Computed values

We ran transition-state theory on ωB97M-V//r2SCAN+rVV10 on the reaction O-H* + HfCl4 → O-HfCl3* + HCl at a full inhibitor layer of butyltrihydroxysilane (bound by Si(nBu)(OH)3 + OH* → SiC4H11O3* + H2O; 4.2 per nm²), less one molecule per cell, on a-HfO₂ slab with 6.7 surface OH per nm² (1.19 nm² cell, gas at 10 Pa) (remark: not checked against measurements; from a constrained structure, not a true saddle; one patch of a glass that a learned potential made; the reference layer relaxed to a lower form; the separated products may be too high; with estimated vibrations) and found that its log10(r_net / s⁻¹) per site at 150 °C, competing reactions neglected is 0.8, its log10(r_net / s⁻¹) per site at 250 °C, competing reactions neglected is 2.9 and its log10(r_net / s⁻¹) per site at 350 °C, competing reactions neglected is 3.9.
We ran transition-state theory on optB88-vdW//r2SCAN+rVV10 on the reaction [C2H5S]* + Ru(EtCp)2 → EtCp* + [C2H5S]Ru(EtCp) (Ru(EtCp)2 = bis(ethylcyclopentadienyl)ruthenium) at a full inhibitor layer of diethyl sulfide (bound by Et2S → C2H5S* + C2H5*; 2.2 per nm²), less one molecule per cell, on clean TiN(100) surface (1.78 nm² cell, gas at 10 Pa) (remark: not checked against measurements; no saddle was found; the products lie above the transition state; with estimated vibrations) and found that its log10(r_net / s⁻¹) per site at 150 °C, competing reactions neglected is -24.5, its log10(r_net / s⁻¹) per site at 250 °C, competing reactions neglected is -18.6 and its log10(r_net / s⁻¹) per site at 350 °C, competing reactions neglected is -15.1.
We ran rev-vdW-DF2//r2SCAN+rVV10 on the reaction C4H12NOSi* + H* → C4H13NOSi at a full inhibitor layer of bis(dimethylamino)dimethylsilane (bound by SiMe2(NMe2)2 + H* → SiC4H12N* + C2H7N; 2.8 per nm²) on wurtzite CoO(0001) with 5.7 bridging OH per nm² (a model of cobalt's native oxide) (1.40 nm² cell) (remark: r2SCAN+rVV10 missed its lab check on layers' densities and losses; the saddle may be that of another motion; this method nearly closes the oxide's gap) and found that its energy barrier is 1.26 eV.
We ran transition-state theory on rev-vdW-DF2//r2SCAN+rVV10 on the reaction C5H14NSi* → CH2* + C4H12NSi* at a full inhibitor layer of (dimethylamino)trimethylsilane (bound by SiMe3(NMe2) → SiC5H14N* + ½ H2; 1.9 per nm²) on bare Ru(0001) (1.57 nm² cell) (remark: r2SCAN+rVV10 missed its lab check on layers' densities and losses; a lower path may exist; faster ways of decomposing weren't searched; the product can fall back, so it assumes a further step that takes 1 s; the products may lie far above their lowest places; with estimated vibrations) and found that its log10(r_net / s⁻¹) per site at 150 °C, competing reactions neglected is 2.5, its log10(r_net / s⁻¹) per site at 250 °C, competing reactions neglected is 1.9, its log10(r_net / s⁻¹) per site at 350 °C, competing reactions neglected is 1.5 and its log10(r_net / s⁻¹) per site at 450 °C, competing reactions neglected is 1.2.
When tris(dimethylamino)silane adsorbed on a full inhibitor layer of butanethiol (bound by BuSH → C4H9S* + ½ H2; 6.1 per nm²), less one molecule per cell, on bare copper(111) (1.48 nm² cell) is calculated with optB88-vdW//r2SCAN+rVV10 (remark: not checked against measurements), the E_ads of the molecule (negative = bound) is -0.72 eV.
We ran transition-state theory on rev-vdW-DF2//r2SCAN+rVV10 on the reaction [C8H17O3P]H* + HfCp(NMe2)3 → [C8H17O3P]Hf(C5H5)(NMe2)2* + HNMe2 (HfCp(NMe2)3 = (cyclopentadienyl)tris(dimethylamido)hafnium) at a full inhibitor layer of octylphosphonic acid (bound by OctPO3H2 + NH2* → PC8H18O3* + NH3; 4.3 per nm²) on amorphous Si3N4 with 4.3 NH2 and 4.3 NH per nm² (1.16 nm² cell, gas at 10 Pa) (remark: not checked against measurements; from a constrained structure, not a true saddle; its edge-sharing tetrahedra may be unusually reactive; one patch of a glass that a learned potential made; the slab has a lower form; with estimated vibrations) and found that its Arrhenius activation energy for reaction from the adsorbed state (250 °C) is 5.95 eV, its log10 of the first-order rate constant for reaction of the adsorbed species, in s⁻¹, at 250 °C is -46.3 and its base-10 logarithm of the reactive sticking coefficient, 250 °C is -61.2.
We ran rev-vdW-DF2//r2SCAN+rVV10 on the reaction [C6H5N]H* + AlMe2(OiPr) → [C6H5N]AlMe(OiPr)* + CH4 (AlMe2(OiPr) = isopropoxodimethylaluminium) at a full inhibitor layer of aniline (bound by aniline → C6H6N* + ½ H2; 2.7 per nm²) on bare tungsten(110) (1.48 nm² cell) (remark: not checked against measurements) and found that its transition-state energy referenced to the reactants at infinite separation is 0.17 eV, its ΔE‡ (from the adsorbed state) is 1.23 eV, its reaction energy from the separated reactants to the adsorbed products is -1.27 eV and its reaction energy from the separated reactants to the separated products is -1.09 eV.
We ran transition-state theory on optB88-vdW//r2SCAN+rVV10 on the reaction O-[C3H9Si]* + Cu(hfac)2 → O-Cu(hfac)* + [C3H9Si]hfac (Cu(hfac)2 = bis(hexafluoroacetylacetonato)copper) at a full inhibitor layer of (dimethylamino)trimethylsilane (bound by SiMe3(NMe2) + H* → SiC3H9* + C2H7N; 2.8 per nm²) on a-SiO₂ slab with 4.1 surface OH per nm² (1.45 nm² cell, gas at 10 Pa) (remark: not checked against measurements; crowded by its periodic images; one patch of a glass that a learned potential made; the slab has a lower form; with estimated vibrations) and found that its log10(r_net / s⁻¹) per site at 150 °C, competing reactions neglected is -19.4, its log10(r_net / s⁻¹) per site at 250 °C, competing reactions neglected is -16.2 and its log10(r_net / s⁻¹) per site at 350 °C, competing reactions neglected is -14.1.
We ran transition-state theory on r2SCAN+rVV10 on the reaction Mo(PhEt)2 → C16H19Mo* + H* (by C-H scission; Mo(PhEt)2 = bis(ethylbenzene)molybdenum) on clean TiSi₂(001) with the C54 structure (1.57 nm² cell, gas at 10 Pa) (remark: this method missed its lab check on sticking probabilities; a higher saddle may lie on the way; a structure isn't fully relaxed; crowded by its periodic images; the slab has a lower form) and found that its base-10 logarithm of the reactive sticking coefficient, 250 °C is 0.0.
We ran transition-state theory on r2SCAN+rVV10 on the reaction Mo(CO)6 → Mo(CO)5* + CO* at a full inhibitor layer of trimethylamine (bound by NMe3 → C3H8N* + ½ H2; 3.3 per nm²) on bare molybdenum(110) (1.54 nm² cell, gas at 10 Pa) (remark: not checked against measurements; from a constrained structure, not a true saddle; the rate leaves out the wait in a deeper state, so may be far too fast; the top may be a constrained point on the way into the layer; the top may be too high; with estimated vibrations) and found that its log10(r_net / s⁻¹) per site at 150 °C, competing reactions neglected is 4.0, its log10(r_net / s⁻¹) per site at 250 °C, competing reactions neglected is 3.0 and its log10(r_net / s⁻¹) per site at 350 °C, competing reactions neglected is 2.0.
We ran transition-state theory on rev-vdW-DF2//r2SCAN+rVV10 on the reaction O-H* + Ru(tmm)(CO)3 → O-Ru(CO)3(tmm·H)* (Ru(tmm)(CO)3 = tricarbonyl(trimethylenemethane)ruthenium) on Si0.5Ge0.5(100), with OH on each dimer's Si and H on its Ge, on alternate sides of the row (1.22 nm² cell, gas at 10 Pa) (remark: this method missed its lab check on sticking probabilities; a lower path may exist; one random arrangement of the alloy; the product can fall back, so it assumes a further step that takes 1 s; the saddle covers only part of the step; the saddle may be that of another motion) and found that its log10(r_net / s⁻¹) per site at 150 °C, competing reactions neglected is -9.0, its log10(r_net / s⁻¹) per site at 250 °C, competing reactions neglected is -10.0, its log10(r_net / s⁻¹) per site at 350 °C, competing reactions neglected is -10.7 and its log10(r_net / s⁻¹) per site at 450 °C, competing reactions neglected is -11.2.